Calculated properties

Q: What does r2SCAN give for W on Hf's site in HfO2 in Pca21 (in its lowest form at each charge) (remark: not checked against measurements)?
A: The relaxation volume in charge state 0 is -2.2 Å3.

Q: What does LAK + Landauer transport give for 8 F atoms per nm² between two CsCl-type RhAl(110) crystals (stacking from bottom to top, close-packed rows parallel) (remark: the same calculation in r2SCAN missed its lab check on sharp joins of pure metals; an idealized interface; a lower structure may exist)?
A: The ASR (area-specific resistance) is 5.37 fΩ m², the average probability of electron reflection is 68.4 % and the Landauer conductance per unit area is 0.1273 ×10¹⁵ S/m².

Q: What does transition-state theory on HSE06-D3(BJ)//r2SCAN+rVV10 give for the reaction SnCl4 → SnCl3* + Cl* (opening one of the surface's Si-Si bonds) on Cl-passivated Si(100)-2×1 with each dimer atom bonded to one Cl (1.18 nm² supercell, gas pressure 10 Pa) (remark: r2SCAN+rVV10 missed its lab check on sticking probabilities; a lower path may exist; its electronic state is in doubt; the product can fall back, so it assumes a further step that takes 1 s)?
A: The log10(net TOF / s⁻¹) at 150 °C, without competing reactions is -27.4, the log10(net TOF / s⁻¹) at 250 °C, without competing reactions is -24.5, the log10(net TOF / s⁻¹) at 350 °C, without competing reactions is -22.6 and the log10(net TOF / s⁻¹) at 450 °C, without competing reactions is -21.2.

Task: estimate the r2SCAN+rVV10 result for the etch step SF4(g) → F (on 1 Mg) + SF3 (on 2 Mg and 1 O) (SF4 breaking its S-F bond) on adsorbate-free MgO(100) (in-plane cell area of 1.41 nm²) (remark: the saddle covers only a later part of the step).
Answer: zero-point energy difference, transition state minus isolated reactants 0.02 eV

Task: estimate the r2SCAN with semicore states result for an O atom (bonded to 2 In and 1 Zn at 1.94 to 2.09 Å) in amorphous InGaZnO4 of low density (4.75 g/cm³) (defect-free, quenched sample 5) (remark: such values missed their lab check; a learned potential made the glass).
Answer: ¹⁷O quadrupole coupling constant (C_Q) 4.08 MHz

Task: estimate the r2SCAN ΔSCF on HSE06 geometries result for an O atom (bonded to 2 Si at 1.62 to 1.69 Å with an angle of 126°; 3.2 Å from the defect's centre; 0.9 Å into the amorphous SiO2 from the interface) at a Si dangling bond (backed by two Si and one Ge) (charge -1; 0.6 Å into the Si0.75Ge0.25 from the interface) in a stack of SiO2 on Si0.75Ge0.25(110) strained to Si (remark: atoms' shifts narrowly missed their lab check; one small model of the interface).
Answer: ΔBE(O 1s) vs. the interior mean of defect-free amorphous SiO$_{2}$ -1.61 eV

Task: estimate the r2SCAN + Landauer transport result for the L12 Al3Sc(111) / about 5 Å of melt-quenched TaN / L12 Al3Sc(111) junction (E$_{min}$ of 3 small samples, layers bottom to top, close-packed rows parallel, leads mutually aligned) (remark: this method missed its lab check on sharp joins of pure metals; a learned potential made the glass; the film has reacted with the leads).
Answer: ASR (area-specific resistance) 3.74 fΩ m², average probability of electron reflection 66.9 % and Landauer conductance per unit area 0.1788 ×10¹⁵ S/m²

Task: estimate the r2SCAN result for polar orthorhombic ZrO$_{2}$ (space group 29) with cation-site Sc at 18.8% and compensating O vacancies on 4.69% of the O sublattice (fully relaxed, one Zr$_{26}$Sc$_{6}$O$_{61}$ special quasirandom structure (SQS), single-domain, x_1 along the long axis and x_3 along P, with P referenced to fluorite) (remark: not checked against measurements; a more distorted form of the stress-free polar phase is lower).
Answer: C$_{44}$ 46 GPa, C$_{55}$ 53 GPa and C$_{66}$ 78 GPa

Task: estimate the scalar-relativistic r2SCAN result for the zirconium–indium neutral-atom pair in isolation (lowest electronic state found, relative to the separated-atom limit) (remark: not checked against measurements; r2SCAN's free Zr atom has a configuration that isn't the lowest in CCSD(T)).
Answer: potential energy of interaction with the atoms 1.8 Å apart 9.438 eV, potential energy of interaction with the atoms 2 Å apart 3.737 eV, potential energy of interaction with the atoms 2.2 Å apart 0.591 eV, potential energy of interaction with the atoms 2.4 Å apart -0.953 eV and potential energy of interaction with the atoms 2.6 Å apart -1.588 eV

Task: estimate the scalar-relativistic CCSD(T) result for the selenium–tungsten neutral-atom pair in isolation (lowest electronic state found, relative to the separated-atom limit) (remark: not checked against measurements; lacks spin-orbit coupling, which matters here).
Answer: potential energy of interaction with the atoms 1.6 Å apart 9.066 eV and potential energy of interaction with the atoms 1.8 Å apart -0.073 eV

Q: What does r2SCAN+rVV10 give for antipolar orthorhombic (Pbca) ZrO2 with Ce on 12.5% of the cation sites (stress-free, one quasi-random Zr28Ce4O64 cell)?
A: The crystal volume per cation-sublattice site is 34.60 Å3.

Q: What does r2SCAN+rVV10 give for one CH4 molecule in vitreous SiO$_{2}$ (one amorphous cell, at its Si8O8 ring bottleneck, nearest atom 2.02 Å from the center in the gas-free matrix, minimum penetrant–matrix distance H–O 2.14 Å) (remark: a learned potential made the glass)?
A: The jump length across the barrier is 5.8 angstrom, the Δr$_{max}$ of the glass atoms (initial to final state of the jump) is 0.5 angstrom, the E$_{m}$ of that single hop from its higher-energy site (coarser settings) is 1.12 eV and the diffusion barrier of that individual hop from its more stable site, with coarser settings is 1.71 eV.

Task: estimate the ωB97M-V//ωB97X-D3(BJ) result for the gas-phase dissociative electron attachment e⁻ + InMe(tBu) → In(tBu)⁻ + CH3 (remark: not checked against measurements).
Answer: thermodynamic threshold (T = 0 K) 0.93 eV

Q: What does PBE0-D3(BJ)//ωB97X-D3(BJ) give for electron attachment to an isolated PH$_{2}$(SH) molecule with dissociation into neutral PH$_{2}$ and the SH⁻ anion (remark: not checked against measurements)?
A: The thermodynamic threshold (T = 0 K) is 0.61 eV.

Q: What does DD-RSH-CAM give for copper incorporated on the boron sublattice in c-boron nitride?
A: The distance between Cu and its nearest neighbor N in the -2 charge state is 1.83 angstrom and the off-center distance of the Cu dopant, charge state -2 is 0.01 angstrom.

Task: estimate the rev-vdW-DF2 result for a single W-for-Si substitution 5.4 Å under the terminating Sc plane of ScSi(010) (axes c < a < b) (remark: run without spin, though it may be magnetic).
Answer: vertical position of W above the clean surface's outermost atoms -5.27 angstrom, W displacement from the ideal lattice site 0.12 angstrom, closest tungsten–silicon contact distance 2.52 angstrom, closest tungsten–scandium contact distance 2.73 angstrom, atoms-in-molecules (AIM) charge of tungsten -1.50 e and largest shift in a host atom's position 0.12 angstrom

Task: estimate the r2SCAN result for a Fe-on-Ga substitution next to an interstitial H atom (Fe$_{\mathrm{Ga}}$–H$_{\mathrm{i}}$) in beta-gallium oxide (charge +1, at a 6-fold site of Ga, Cs symmetry, local vibrational mode: the 3rd highest of 3, a bend or wag of H across its bond to O).
Answer: ω$_{harm}$ 1330 cm-1, harmonic LVM frequency ω after D-for-H substitution at the defect 961 cm-1 and harmonic frequency ω with an O atom 1.06 Å away from the defect's H labeled as ¹⁸O instead of ¹⁶O 1328 cm-1

Task: estimate the HSE06 on r2SCAN geometries result for an O atom (bonded to 3 In at 2.12 to 2.15 Å) in amorphous 3:1:1 indium-gallium-zinc oxide (defect-free, melt-quenched sample 3) (remark: such values missed their lab check; a learned potential made the glass).
Answer: ¹⁷O quadrupole coupling constant (C_Q) 4.97 MHz

Task: estimate the r2SCAN + Boltzmann transport with electron-phonon scattering result for BaAg$_{2}$ in P6/mmm (remark: this method missed its lab check).
Answer: phonon-limited electrical resistivity along a at 295 K 11.8 μΩ·cm, ρ$_{ph}$ along the c axis at 295 K 21.6 μΩ·cm, 295 K lattice-scattering resistivity ρ$_{ph}$ (harmonic mean over the three principal axes) 13.9 μΩ·cm and phonon-limited electron mean free path at 295 K, calculated as ρλ divided by the phonon-limited resistivity 16.3 nm

Q: What does r2SCAN give for an In atom (bonded to 6 O; 2.66 Å from the defect) at interstitial H (charge -1; as H on metal; nearest metals Ga at 1.7 Å, Ga at 1.8 Å, In at 2.7 Å, Zn at 3.0 Å and Ga at 3.3 Å) in amorphous 2:1:2 indium-gallium-zinc oxide (remark: such values missed their lab check, which had only other elements; a learned potential made the glass; usually not the lowest form at this charge)?
A: The ¹¹⁵In quadrupolar coupling constant C_Q is 171 MHz and the asymmetry η$_{Q}$ of the quadrupole coupling tensor is 0.18.

Task: estimate the optB88-vdW//rev-vdW-DF2 result for the surface reaction SiH$_{3}$Cl(a) → SiH$_{2}$Cl(a) + H(a) on the Si termination of HfSi(210) (unit cell axes b < c < a) (remark: the same calculation in rev-vdW-DF2 missed its lab check; it probably has a faster way to split).
Answer: activation energy (E$_{a}$) relative to the adsorbed reactant state 0.24 eV and transition-state energy relative to the gas-phase reactant -1.26 eV

Q: What does LAK + defect scattering theory give for interstitial Al in PtAl in P213 (remark: not checked against measurements; only the initial slope, as a whole at.% may add far less; may not be converged with the cell's size; a host atom left its site as it relaxed)?
A: The residual resistivity per atomic percent in the dilute limit is 71.1 μΩ cm per at.%.

Q: What does HSE06//r2SCAN+rVV10 give for the removal of one surface atom as AlF3(g) on AlN(10-10) slab, initially bare, with F surface coverage of 6.5 atoms per square nanometre (cell area 0.93 nm²) (remark: not checked against measurements; a rebuilt layer, which a real surface needn't reach; an upper bound)?
A: The removal energy of the most easily removed site found, with surface species providing any ligands is 6.90 eV.

Q: What does r2SCAN+rVV10 give for layered hexagonal phase of GaN containing zinc at 12.5% and silicon at 12.5% of the cation sites, constrained to stay flat (zero stress, one Ga$_{36}$Zn$_{6}$Si$_{6}$N$_{48}$ special quasirandom structure (SQS))?
A: The crystal volume per cation-sublattice site is 21.66 Å3 and the axial ratio is 1.410.